DFT results

The reaction HF(g) → HF(surface, split or whole) on hydroxylated α-Al2O3(0001), with 15.3 bridging OH per nm², after adsorbing 0.7 HF per nm² (1.37 nm² cell) was studied in HSE06//r²SCAN+rVV10 (remark: not checked against measurements; a rebuilt layer, which a real surface needn't reach), where its mean reaction energy (from zero up to this coverage) equals -1.21 eV.
Within r²SCAN+rVV10//rev-vdW-DF2, the dissociation of adsorbed Ti(CH2)(CH3) to adsorbed Ti(CH3) and CH2 on Si-terminated TiSi(210) (lattice constants b < c < a) (remark: the same calculation in rev-vdW-DF2 missed its lab check) is found to have an activation barrier from the adsorbed reactant of 0.83 eV.
Within HSE06 (partly with r²SCAN force constants) + T-matrix, a Ca-for-Si substitution in 4H-SiC (4H, site Si_k, q = +1, 2S = 3) (remark: not checked against measurements; the defect's scattering is probably a little low; a weak resonance can come from the cell's size; leaves out scattering by the defect's spin or reorientation; from a small supercell, whose images affect the defect strongly) is found to have a resonant phonon-scattering frequency of 3.9 THz.
Within HSE06 on r²SCAN+rVV10 geometries, cubic zinc-blende GaN with 25% of the cations substituted by Sb (unstressed, disorder represented by a single Ga36Sb12N48 quasirandom cell) (remark: not checked against measurements) is found to have an energy relative to the wurtzite phase of 38.2 meV per formula unit.
Within r²SCAN ΔSCF on r²SCAN+rVV10 geometries, a Cl atom (bonded to Hf; one of 4 alike) of intact adsorbed HfCl4 on (2×1)-reconstructed Si(100) surface with one Si–OH and one Si–H per dimer, all Si–OH on the same side of the row (areal coverage of 0.85 per square nanometer) (remark: not checked against measurements) is found to have a core-level Cl 2p3/2 binding-energy shift (relative to Cl bonded to Hf in gaseous HfCl4) of -3.17 eV, an initial-state part of the Cl 2p3/2 shift (relative to Cl bonded to Hf in gaseous HfCl4) of -1.66 eV and a final-state (screening) part of the Cl 2p3/2 shift (relative to Cl bonded to Hf in gaseous HfCl4) of -1.51 eV.
RuH2(PF3)2/Ru(0001) was studied in rev-vdW-DF2 (remark: a ligand is bound by another atom than usual), where its shortest bond from adsorbate Ru to surface Ru equals 2.48 Å, its shortest bond from adsorbate P to surface Ru equals 2.17 Å, its shortest bond from adsorbate H to surface Ru equals 1.75 Å, its Ru-F bond length within the adsorbate equals 2.34 Å, its longest F-P bond length within the adsorbate equals 1.66 Å and its Ru-P bond length within the adsorbate equals 2.19 Å.
An In atom (bonded to 5 O at 2.07 to 2.24 Å) in a-In–Ga–Zn–O with cation ratio In:Ga:Zn = 1:1:2 (quenched structure 3, no defects) was studied in r²SCAN with semicore states (remark: such values missed their lab check, which had only other elements; a learned potential made the glass), where its quadrupole coupling C_Q of ¹¹⁵In equals -239 MHz.
A Hf atom (bonded to 5 O at 1.94 to 2.14 Å; 2.0 Å from the defect's centre; 3.2 Å into the monoclinic HfO2(010) from the electrode's outer plane) at an O vacancy (2.0 Å into the monoclinic HfO2(010) from the electrode's outer plane) in a stack of monoclinic HfO2(010) slab contacted on both sides by TiN(001), with a surplus of 3.7 O atoms nm⁻² was studied in PBEsol ΔSCF on r²SCAN geometries (remark: atoms' shifts narrowly missed their lab check; one small model of the interface; includes a wider rearrangement of the stack; atoms move off their sites; the defect has rebonded away from its first site; the shift's zero is unsure by a few tenths of an eV; the frozen core made Hf's shifts 21% too large in test molecules), where its core-level Hf 4f binding-energy shift (relative to the mean line 3 to 5.5 Å from the metal in the monoclinic HfO2(010) without the defect) equals -0.17 eV, its initial-state part of the Hf 4f shift (relative to the mean line 3 to 5.5 Å from the metal in the monoclinic HfO2(010) without the defect) equals -0.17 eV and its final-state (screening) part of the Hf 4f shift (relative to the mean line 3 to 5.5 Å from the metal in the monoclinic HfO2(010) without the defect) equals 0.00 eV.